First-principles data

Q: What does PBEsol give for VTiW2Se8 in #35?
A: The ΔE_f is -0.5 eV/atom.

Q: What does PBE give for ordered W0.25Mo0.75N in #156 (P3m1-type order, 12% pairs of dissimilar atoms) (remark: doubtful: it includes the strain energy of another functional's geometry)?
A: The ΔE_f is -0.4 eV/atom.

Q: What does PBEsol give for Pb3Zr2TiO9 in Amm2?
A: The ΔE_f is -2.5 eV/atom.

Q: What does PBE give for TiSbSe2Te2 in #6?
A: The ΔE_f is -0.5 eV/atom.

Q: What does PBE give for WGeTi in #12 (remark: doubtful: it includes the strain energy of another functional's geometry)?
A: The ΔE_f is -0.2 eV/atom.

Task: estimate the MACE-MPA-0 (machine-learned potential) result for ordered Mg0.375Zn0.625Te in #6.
Answer: ΔE_f -0.6 eV/atom

Q: What does r²SCAN+rVV10 give for a 2D slab of MoTeSe (remark: doubtful: it includes the strain energy of another functional's geometry)?
A: The ΔE_f is -0.4 eV/atom.

Task: estimate the PBEsol result for a 2D slab of NbYSe6.
Answer: ΔE_f -0.9 eV/atom

Task: estimate the PBEsol result for CoNi3Ge2Si2 in Pm.
Answer: ΔE_f -0.5 eV/atom

Task: estimate the PBE+U result for GdRbSiS4 in #4.
Answer: ΔE_f -1.7 eV/atom

Q: What does LDA give for 15R-silicon carbide?
A: The ΔE_f is -0.3 eV/atom.
When it is measured, the formation enthalpy is -65.6 kJ/mol (15R, 298 K).

Task: estimate the PBE result for SnSiGeO6 in #3.
Answer: ΔE_f -1.9 eV/atom

Task: estimate the PBEsol result for InGa5N3Sb3 in Cm.
Answer: ΔE_f -0.1 eV/atom

Q: What does optB88-vdW give for Pb2Si3C3Sn2 in #156 (remark: doubtful: it includes the strain energy of another functional's geometry)?
A: The ΔE_f is 0.4 eV/atom.

Q: What does PBE+U give for Zr2CoO5 in #63?
A: The ΔE_f is -3.2 eV/atom.

Q: What does LDA give for Pt3CaBaO8 in #160?
A: The ΔE_f is -1.6 eV/atom.